Simulation summary

When the (100) facet of Pd7Au3 [C2/m] (t_film = 14.0 Å) is calculated with DFT-PBEsol, the surface energy is 1.76 J/m².
We ran PET-OMat-S (machine-learned potential) on the (010) facet of HgZn2SSe2 [Imm2] (t_film = 6.1 Å) and found that its surface energy is 0.29 J/m².
We ran PET-OMAD-S (machine-learned potential) on the (11-20) facet of Cs2LiIrBr6 [P-3m1] (t_film = 7.4 Å) and found that its surface energy is 0.13 J/m².
When the (010) facet of PtGeSb [P2_1/c] (t_film = 12.9 Å) is calculated with SG4 (remark: doubtful: it includes the strain energy of another functional's geometry), the surface energy is 1.22 J/m².